We ran mBEEF on silver at the platinum position in filled skutterudite BaPt4Ge12 (1 out of 8) (remark: doubtful: it includes the strain energy of another functional's geometry) and found that its ΔE_sub is 1.85 eV.
We ran DFT (PBEsol) on a hexagonal HoCuPb(11-20) slab in P6_3mc, No. 186 (4.6-Å-thick slab) and found that its net magnetization is 1.20 Bohr magnetons per atom.
When an orthorhombic La3B4(100) slab in Immm, No. 71 (7.9-Å-thick slab) is calculated with DFT (PBEsol), the calculated band-gap energy is 0.00 eV.
When a (10-10) film of Sc3Ir2In3 (thickness ≈ 13 Å, indices referred to the ordered cell, Y substituted for the outermost Sc) is calculated with hybrid DFT (HSE06), the calculated band-gap energy is 0.00 eV.
We ran DFT (r2SCAN) on monoclinic Ga3AlN3As in Pm, No. 6 and found that its DOS near EF (about ±0.4 eV) is 0.039 states/eV per atom.
We ran rVV10 on monoclinic NbSnTe3Se in Pm, No. 6 and found that its mean atomic volume is 30.4 A^3/atom.
When a neutral iron vacancy in tetragonal EuFe4Al8 in I4/mmm, No. 139 (26 atoms/cell) is calculated with HISS, the DOS near EF (about ±0.4 eV) is 0.260 states/eV per atom, the spin polarization near the Fermi level is -17.51 %, the total spin magnetic moment of the cell is 31.7 μ_B and the highest spin magnetic moment among all atomic sites is 6.910 μ_B.
When an orthorhombic TaNb2Mo3(010) slab in Amm2, No. 38 (9.6-Å-thick slab) is calculated with DFT (r2SCAN), the calculated band-gap energy is 0.00 eV.
We ran DFT (r2SCAN) on nickel at the aluminum position in monoclinic Au5Ag5Al2 in C2/m, No. 12 (1 out of 6) and found that its cell length a is 12.50 Å, its unit cell dimension b is 4.253 Å, its c is 8.636 Å, its ⟨dNN⟩ (dopant site, 10-fold coordination) is 2.764 Å and its atomic volume change ΔΩ/Ω0 is -1.158 %.
When Cs4BeAsP in R3m is calculated with PET-OMAD-S (machine-learned potential), the speed of sound (shear waves, polycrystal) is 1.262 km/s and the Debye temperature from elastic wave velocities is 123.2 K.
When a neutral titanium-on-antimony antisite in hexagonal Ti4N2PSb in P-6m2, No. 187 (32 atoms/cell) is calculated with hybrid DFT (HSE06), the DOS near EF (about ±0.4 eV) is 0.404 states/eV per atom.
When a neutral sulfur-on-chromium antisite in tetragonal CuZnCr4S8 in I-4m2, No. 119 (28 atoms/cell) is calculated with DFT (r2SCAN), the DOS near EF (about ±0.4 eV) is 0.191 states/eV per atom, the spin polarization near the Fermi level is 83.67 %, the total spin magnetic moment of the cell is 20 μ_B and the highest spin magnetic moment among all atomic sites is 3.001 μ_B.